Calculated properties

r2SCAN+rVV10 run on TaW7 (110) surface [Im-3m] finished: surface energy σ = 3.8 J m-2
HSE06 run on TlAg3Ga20S32 [C2], without spin polarization finished: density ρ = 3.82 g/cm³